DFT results

NiAl [Pm-3m], adsorbed atomic Cl on the (110) surface, unreconstructed, with the step along [1-11], on the vicinal (5 4 -1) surface with terraces 10.5 Å wide, one Cl per 9.9 Å of step by GGA-PBEsol (remark: the same calculation in r2SCAN+rVV10 missed its lab check) => energy gain on moving from the preferred terrace site to the preferred step site (positive if more stable at the step) 0.63 eV, change in step energy per unit length on moving Cl from the terrace to the step -64 meV/Å, base-10 logarithm of the occupation of the most favourable step site relative to the most favourable terrace site (dilute Boltzmann approximation, 25 °C) 10.7, base-10 logarithm of the occupation of the most favourable step site relative to the most favourable terrace site (dilute Boltzmann approximation, 200 °C) 6.7, base-10 logarithm of the occupation of the most favourable step site relative to the most favourable terrace site (dilute Boltzmann approximation, 400 °C) 4.7